Calculated properties

Hf₂Ta₂C₃ in R3m, rhombohedral, (112̄0) facet, thickness t = 8.0 Å by r2SCAN meta-GGA => surface formation energy 3.3 J/m2
BaVS₃ (barium vanadium sulfide) in C222₁, orthorhombic, (1 1 0) facet, thickness t = 17.2 Å by HSE06 hybrid DFT (remark: doubtful: it includes the strain energy of another functional's geometry) => surface formation energy 0.1 J/m2
CaScSb in I4/mmm, tetragonal, (1 0 0) facet, thickness t = 4.5 Å by vdW-DF-cx (remark: doubtful: it includes the strain energy of another functional's geometry) => surface formation energy 1.2 J/m2
BaAgCrTe₃ in P2₁/m, monoclinic, (0 1 0) facet, thickness t = 8.5 Å by GGA-PBEsol => surface formation energy 0.5 J/m2